First-principles data

Formula & Method & Remark & Reaction energy ΔE for host + Ti(s) → Ti-substituted host + Rh(s) [eV] \\
\hline
Ti substituting for one Rh atom at a depth of 4.3 Å in Rh(111) & rev-vdW-DF2 & this method missed its lab check on pure metals & -2.39 \\